Calculated properties

| formula | case | theory | remark | ETS − EIS [eV] | apparent activation barrier relative to the separated reactants [eV] |
|---|---|---|---|---|---|
| Si(100)-(2×1), with one Cl on each dimer atom | etch step (*Si)SiCl3 + HCl(g) → *SiH + SiCl4(g) (HCl breaking the last Si-Si back bond; once the site has reacted with 2 Cl2; Ge in place of one of the site's Si neighbours), 1.18 nm² cell | rev-vdW-DF2//r2SCAN+rVV10 | r2SCAN+rVV10 missed its lab check on barriers; a barrierless path may exist; a higher saddle may lie on the way; a lower path may exist; includes the strain of a crowded layer; other bonds change too; the saddle covers only a later part of the step | 1.41 | -0.03 |